DFT results

Sc3RuCoAl3Ga (Pm), Pm order with 33% unlike pairs by DFT (r2SCAN) -> density of states within about 0.4 eV of the Fermi energy 0.533 states/eV per atom